First-principles data

gaseous Mg(vinyl)2, name: divinylmagnesium | ωB97X-D3(BJ) | Mg–C interatomic distance (central atom to ligand): 2.069 Å | C–Mg–C angle: 177 °